DFT results

chalcopyrite cadmium germanium diarsenide(102) / r2SCAN+rVV10 / surface energy 0.72 J/m²
SnSb2O7 (space group No. 15) / r2SCAN+rVV10 / formation energy -1.64 eV per atom